DFT results

compound & case & functional & remark & result \\
\hline
fluorine impurity at the CSL Σ3 (111)[1-10] symmetric tilt boundary in face-centred cubic rhodium & solute in place of a boundary-plane Rh atom, 1 per 0.75 nm² & r2SCAN meta-GGA & this method missed its lab check & impurity segregation energy with respect to the substitutional position in bulk Rh (negative = attractive) -0.17 eV \\
Cl at the coincidence interface of Rh(111) with β-Si3N4(0001) & one solute atom per 1.56 nm², matched at 25:3 surface cells, rotated by 30°, Si3N4 strained by 2% and 2% & DFT (PBEsol) & not checked against measurements; an idealized interface, with no sites tried inside the Si3N4 & lowest segregation energy, referenced to a substitutional site in bulk Rh (negative values favour segregation) -2.23 eV \\